DFT results

Hg3CdTe4 in #215 was studied in r2SCAN+rVV10, where its interband imaginary permittivity ε″ at 0.5 eV equals 3.0, its interband imaginary permittivity ε″ at 0.75 eV equals 3.0, its interband imaginary permittivity ε″ at 1 eV equals 3.2, its interband imaginary permittivity ε″ at 1.25 eV equals 3.5, its interband imaginary permittivity ε″ at 1.5 eV equals 4.2 and its interband imaginary permittivity ε″ at 2 eV equals 12.
Co2IrSi in #216 was studied in r2SCAN meta-GGA, where its interband imaginary permittivity ε″ at 3 eV equals 12 and its interband imaginary permittivity ε″ at 5 eV equals 9.6.
Within r2SCAN meta-GGA, Y4Au3Zn in #25 is found to have an interband imaginary permittivity ε″ at 3 eV of 4.9 and an interband imaginary permittivity ε″ at 5 eV of 6.8.
Within r2SCAN meta-GGA, MoNiPdPt in #99 is found to have an interband imaginary permittivity ε″ at 3 eV of 19 and an interband imaginary permittivity ε″ at 5 eV of 7.1.
Within r2SCAN meta-GGA, zirconium disilicide (ZrSi2) in #180 is found to have an interband imaginary permittivity ε″ at 3 eV of 21 and an interband imaginary permittivity ε″ at 5 eV of 16.
Within r2SCAN meta-GGA, La2Pd6Zn in P-3m1 is found to have an interband imaginary permittivity ε″ at 0.5 eV of 15, an interband imaginary permittivity ε″ at 0.75 eV of 13, an interband imaginary permittivity ε″ at 1 eV of 21, an interband imaginary permittivity ε″ at 1.25 eV of 20, an interband imaginary permittivity ε″ at 1.5 eV of 20 and an interband imaginary permittivity ε″ at 2 eV of 20.
Within r2SCAN meta-GGA, Nb3Cr3C in Fd-3m is found to have an interband imaginary permittivity ε″ at 3 eV of 21 and an interband imaginary permittivity ε″ at 5 eV of 10.
Within r2SCAN meta-GGA, LaMg2Cu2Ge2 in #166 is found to have an interband imaginary permittivity ε″ at 3 eV of 19 and an interband imaginary permittivity ε″ at 5 eV of 7.9.
Within r2SCAN meta-GGA, SrLa2Ir9 in #166 is found to have an interband imaginary permittivity ε″ at 3 eV of 17 and an interband imaginary permittivity ε″ at 5 eV of 9.2.
Within r2SCAN+rVV10, SrCaY2Te4 in #10 is found to have an interband imaginary permittivity ε″ at 0.5 eV of 0.46, an interband imaginary permittivity ε″ at 0.75 eV of 0.66, an interband imaginary permittivity ε″ at 1 eV of 7.6, an interband imaginary permittivity ε″ at 1.25 eV of 2.8, an interband imaginary permittivity ε″ at 1.5 eV of 1.8 and an interband imaginary permittivity ε″ at 2 eV of 1.6.
Within r2SCAN meta-GGA, MgTiPtGa in #216 is found to have an interband imaginary permittivity ε″ at 0.5 eV of 20, an interband imaginary permittivity ε″ at 0.75 eV of 20, an interband imaginary permittivity ε″ at 1 eV of 52, an interband imaginary permittivity ε″ at 1.25 eV of 31, an interband imaginary permittivity ε″ at 1.5 eV of 21 and an interband imaginary permittivity ε″ at 2 eV of 15.
Within r2SCAN meta-GGA, Na2Au in #140 is found to have an interband imaginary permittivity ε″ at 0.5 eV of 4.1, an interband imaginary permittivity ε″ at 0.75 eV of 11, an interband imaginary permittivity ε″ at 1 eV of 23, an interband imaginary permittivity ε″ at 1.25 eV of 13, an interband imaginary permittivity ε″ at 1.5 eV of 8.0 and an interband imaginary permittivity ε″ at 2 eV of 2.6.
Rh4BeSi2 in P4/mmm was studied in r2SCAN meta-GGA, where its interband imaginary permittivity ε″ at 3 eV equals 12 and its interband imaginary permittivity ε″ at 5 eV equals 7.4.
Within r2SCAN meta-GGA, Hf3ZrCo2 in #26 is found to have an interband imaginary permittivity ε″ at 0.5 eV of 48, an interband imaginary permittivity ε″ at 0.75 eV of 30, an interband imaginary permittivity ε″ at 1 eV of 23, an interband imaginary permittivity ε″ at 1.25 eV of 25, an interband imaginary permittivity ε″ at 1.5 eV of 27 and an interband imaginary permittivity ε″ at 2 eV of 21.
Within r2SCAN meta-GGA, Pd2Zn3 in #166 is found to have an interband imaginary permittivity ε″ at 0.5 eV of 31, an interband imaginary permittivity ε″ at 0.75 eV of 42, an interband imaginary permittivity ε″ at 1 eV of 32, an interband imaginary permittivity ε″ at 1.25 eV of 25, an interband imaginary permittivity ε″ at 1.5 eV of 19 and an interband imaginary permittivity ε″ at 2 eV of 13.
Within r2SCAN meta-GGA, Ag2Zn3Al2 in #12 is found to have an interband imaginary permittivity ε″ at 0.5 eV of 121, an interband imaginary permittivity ε″ at 0.75 eV of 77, an interband imaginary permittivity ε″ at 1 eV of 50, an interband imaginary permittivity ε″ at 1.25 eV of 38, an interband imaginary permittivity ε″ at 1.5 eV of 28 and an interband imaginary permittivity ε″ at 2 eV of 19.
alpha-diniobium carbide in #62 was studied in r2SCAN meta-GGA, where its interband imaginary permittivity ε″ at 0.5 eV equals 58, its interband imaginary permittivity ε″ at 0.75 eV equals 47, its interband imaginary permittivity ε″ at 1 eV equals 39, its interband imaginary permittivity ε″ at 1.25 eV equals 32, its interband imaginary permittivity ε″ at 1.5 eV equals 30 and its interband imaginary permittivity ε″ at 2 eV equals 24.
Within r2SCAN meta-GGA, YSc2Au in #71 is found to have an interband imaginary permittivity ε″ at 3 eV of 7.3 and an interband imaginary permittivity ε″ at 5 eV of 4.5.
Within r2SCAN+rVV10, Y2ScSe4 in #74 is found to have an interband imaginary permittivity ε″ at 3 eV of 5.3 and an interband imaginary permittivity ε″ at 5 eV of 7.1.
Within r2SCAN meta-GGA, W2Ni3Ir4 in C2/m is found to have an interband imaginary permittivity ε″ at 0.5 eV of 134, an interband imaginary permittivity ε″ at 0.75 eV of 66, an interband imaginary permittivity ε″ at 1 eV of 44, an interband imaginary permittivity ε″ at 1.25 eV of 37, an interband imaginary permittivity ε″ at 1.5 eV of 37 and an interband imaginary permittivity ε″ at 2 eV of 32.
Sc4ZrN5 in #71 was studied in r2SCAN meta-GGA, where its interband imaginary permittivity ε″ at 3 eV equals 5.1 and its interband imaginary permittivity ε″ at 5 eV equals 6.1.
Within r2SCAN meta-GGA, LaRh2As in #63 is found to have an interband imaginary permittivity ε″ at 0.5 eV of 37, an interband imaginary permittivity ε″ at 0.75 eV of 33, an interband imaginary permittivity ε″ at 1 eV of 33, an interband imaginary permittivity ε″ at 1.25 eV of 24, an interband imaginary permittivity ε″ at 1.5 eV of 23 and an interband imaginary permittivity ε″ at 2 eV of 18.
Hf3Zr4P8 in #12 was studied in r2SCAN meta-GGA, where its interband imaginary permittivity ε″ at 3 eV equals 9.3 and its interband imaginary permittivity ε″ at 5 eV equals 11.
Pd9Ag2Sb in #123 was studied in r2SCAN meta-GGA, where its interband imaginary permittivity ε″ at 3 eV equals 10 and its interband imaginary permittivity ε″ at 5 eV equals 5.5.